We ran LDA on B2CoFe (space group I-4m2, tetragonal) and found that its E_f is -0.5 eV atom⁻¹.